ωB97M-V//r2SCAN+rVV10 gives CHF3 adsorbed on hydroxylated monoclinic HfO2(-111), with 2.3 terminal OH and 2.3 bridging OH per nm² (coverage 0.76 per nm², intact) (remark: not checked against measurements) a ΔE_ads (negative means binding) of -0.68 eV. vdW-DF2 gives ZrCp(NMe2)3 adsorbed on bare cubic TaN(100), distorted (molecularly adsorbed at 0.65 per nm²) (remark: the same calculation in r2SCAN+rVV10 missed its lab check; the thin slab distorts; the surface is metastable, as it has a lower form) a ΔE_ads (negative means binding) of -2.51 eV. r2SCAN+rVV10 gives OH on amorphous SiO2 with fluorine at 4.1 per nm² (molecularly adsorbed at 0.69 per nm²) (remark: not checked against measurements; one small patch, and a learned potential made the glass; the surface is metastable, as it has a lower form) a ΔE_ads (negative means binding) of -0.51 eV. optB88-vdW//rev-vdW-DF2 predicts that Cu(iPr-amd) adsorbed on Al-terminated θ-CuAl2(001) precovered with 3.8 CH3 per nm² (1.83 nm² cell, iPr-amd: N,N'-diisopropylacetamidinate) (remark: the same calculation in rev-vdW-DF2 missed its lab check on clean surfaces; the surface itself rearranges; the layer rearranges into a lower form than its reference; the search may have missed a lower arrangement of the layer) has a binding energy to the surface (negative if bound) of -4.73 eV and a weakening of adsorption relative to the clean surface (positive if weaker) of -0.30 eV.